Simulation summary

amorphous Si3N4 with 4.3 NH2 and 4.3 NH per nm², C6H6 adsorbed, 1.16 nm² cell, gas at 10 Pa / transition-state theory on r2SCAN+rVV10 (remark: not checked against measurements; one patch of a glass that a learned potential made; the slab has a lower form) / log10 of the equilibrium fractional coverage by the intact molecule, ignoring reactions (250 °C): -6.5